crystal & space group & functional & remark & total magnetic moment per atom [μ_B/atom] \\
\hline
Co$_3$Ni$_2$Ag$_3$ & Cmmm, No. 65 & HSE & doubtful: the run may have ended in a false, metastable or unconverged electronic or spin state & 0.9 \\